Computed values

Sr2YFe2AlO7 [Ima2, no. 46] by PBEsol+DMFT at 600 K with no U on the anions → photon energy at α = 5 × 10⁴ cm⁻¹ for an insulator in DMFT 3.0 eV, α(633 nm) from DMFT 1.0 per μm, reflectance at a wavelength of 633 nm from dynamical mean-field theory 13 %, paramagnetic band gap in the DMFT optical calculation 1.0 eV, DMFT solar absorptance of a 200 nm film 22 %
ordered Mg0.5Hg0.25Cd0.25Se [I-42m, no. 121] by r2SCAN+rVV10 → lattice thermal conductivity κa at 300 K from r2SCAN BTE calculations 2.23 W/(m·K), component of the lattice thermal conductivity tensor along b at 300 K (DFT-r2SCAN, BTE) 2.23 W/(m·K), c-axis lattice thermal conductivity at 300 K from the Boltzmann transport equation with r2SCAN 1.25 W/(m·K), thermal-conductivity-weighted median phonon mean free path at 300 K from r2SCAN BTE calculations 15.3 nm, isotopically pure average lattice thermal conductivity at 300 K (r2SCAN, BTE) 1.94 W/(m·K), proportion of heat-carrying phonon scattering due to four-phonon interactions in an r2SCAN BTE calculation at 300 K 27.1 %
anti-Ruddlesden–Popper Ca4As2O [I4/mmm] by r2SCANh → static relative permittivity 22.2
ZrSnO3 [R-3, no. 148] by r2SCAN+rVV10 → total magnetic moment per atom 0.00 μ_B/atom